Q: What does DFT (r2SCAN) give for ZnS (P63mc) (+1% biaxial strain in the (0001) plane)?
A: The strain along the (0001) plane normal is -0.609 %.

Q: What does HSE06+D3 give for HfSeH$_2$ (R$\bar{3}$m) ((0001) in-plane biaxial strain of -2%)?
A: The strain along the (0001) plane normal is 0.735 %.

Q: What does DFT (r2SCAN) give for ordered In$_{0.4}$Ga$_{0.6}$P$_{0.8}$Sb$_{0.2}$ (R3m) ((0001) in-plane biaxial strain of -0.8%)?
A: The strain along the (0001) plane normal is 0.393 %.

Q: What does r2SCAN+D3(BJ) give for Zr$_3$S$_2$Se$_4$ (P$\bar{3}$m1) ((0001) in-plane biaxial strain of -2%)?
A: The strain along the (0001) plane normal is 0.861 %.

Task: estimate the DFT (r2SCAN) result for trigonal barium disilicide (P$\bar{3}$m1) ((0001) in-plane biaxial strain of -0.75%).
Answer: strain along the (0001) plane normal 0.529 %

Task: estimate the hybrid DFT (HSE06) result for Cd$_3$Zn$_4$Se$_7$ (R3m) ((0001) in-plane biaxial strain of +1%).
Answer: strain along the (0001) plane normal -0.689 %

Task: estimate the hybrid DFT (HSE06) result for LaCu$_2$InO$_4$ (P$\bar{3}$m1) ((0001) in-plane biaxial strain of +1.5%).
Answer: strain along the (0001) plane normal -1.038 %

Q: What does DFT (r2SCAN) give for SnSi$_2$ (P3m1) ((0001) in-plane biaxial strain of +2.4%)?
A: The strain along the (0001) plane normal is -0.971 %.

Q: What does DFT (r2SCAN) give for Ba$_2$Rh$_2$Zn (R$\bar{3}$m) ((0001) in-plane biaxial strain of -2.4%)?
A: The strain along the (0001) plane normal is 2.052 %.

Task: estimate the r2SCAN+D3(BJ) result for WVS3Se (P3m1) (+0.5% biaxial strain in the (0001) plane).
Answer: strain along the (0001) plane normal -0.197 %

Q: What does DFT (r2SCAN) give for BaHfBi$_2$ (R$\bar{3}$m) ((0001) in-plane biaxial strain of -1%)?
A: The strain along the (0001) plane normal is 0.889 %.

Task: estimate the DFT (r2SCAN) result for V6Mo (R-3) (-3% biaxial strain in the (0001) plane).
Answer: strain along the (0001) plane normal 5.048 %

Task: estimate the DFT (r2SCAN) result for CoPt$_2$Al$_4$ (R$\bar{3}$m) ((0001) in-plane biaxial strain of +1.2%).
Answer: strain along the (0001) plane normal -0.834 %

Q: What does r2SCAN+D3(BJ) give for HfSSe (P3m1) (-1.5% biaxial strain in the (0001) plane)?
A: The strain along the (0001) plane normal is 0.638 %.

Q: What does r2SCAN+D3(BJ) give for Te$_2$Se (R3m) ((0001) in-plane biaxial strain of +2.4%)?
A: The strain along the (0001) plane normal is -2.194 %.

Task: estimate the DFT (r2SCAN) result for Co$_2$PdSn$_4$ (R$\bar{3}$m) ((0001) in-plane biaxial strain of +1.5%).
Answer: strain along the (0001) plane normal -1.275 %

Q: What does DFT (r2SCAN) give for NaLi$_2$AcP$_2$ (P$\bar{3}$m1) ((0001) in-plane biaxial strain of -3%)?
A: The strain along the (0001) plane normal is 1.660 %.

Q: What does DFT (r2SCAN) give for LaHfNbO6 (P-31c) (+1% biaxial strain in the (0001) plane)?
A: The strain along the (0001) plane normal is -1.249 %.

Q: What does r2SCAN+D3(BJ) give for ordered W$_{0.5}$Mo$_{0.5}$S$_2$ (P$\bar{6}$m2) ((0001) in-plane biaxial strain of +3%)?
A: The strain along the (0001) plane normal is -1.049 %.

Q: What does DFT (r2SCAN) give for PtIr2Cu3 (P-6m2) (+2.25% biaxial strain in the (0001) plane)?
A: The strain along the (0001) plane normal is -1.894 %.

Task: estimate the DFT (r2SCAN) result for Ga$_3$P$_2$As (P3m1) ((0001) in-plane biaxial strain of -3%).
Answer: strain along the (0001) plane normal 1.356 %

Q: What does DFT (r2SCAN) give for BaIr2Cu (R3m) (-3.6% biaxial strain in the (0001) plane)?
A: The strain along the (0001) plane normal is 1.777 %.

Q: What does DFT (r2SCAN) give for TiMo2Si2C5 (R3m) (-1% biaxial strain in the (0001) plane)?
A: The strain along the (0001) plane normal is 0.693 %.

Task: estimate the DFT (r2SCAN) result for Sn2GeSi5 (P3m1) (+0.8% biaxial strain in the (0001) plane).
Answer: strain along the (0001) plane normal -0.250 %